- 1,2,4-triazole adsorbed on amorphous SiO2 with 4.1 Si-CH3 per nm², molecularly adsorbed at 0.69 per nm²: ωB97M-V//r2SCAN+rVV10 (remark: not checked against measurements; one small patch, and a learned potential made the glass) adsorption energy (negative if bound) -0.84 eV